crystal & case & method & remark & stacking energy relative to AbC AbC [meV per unit cell] & interlayer spacing d (between the facing atomic planes) [angstrom] \\
\hline
bilayer of BiTeI (I-Bi-Te from the bottom) on BiTeI (Te-Bi-I from the bottom) with its upper layer shifted 5/6 of the cell's long diagonal from AbC CaB stacking & sites lettered from the bottom, anions in capitals, AbC AbC is at 1/3 & r2SCAN+rVV10 & not checked against measurements & 50.46 & 3.779 \\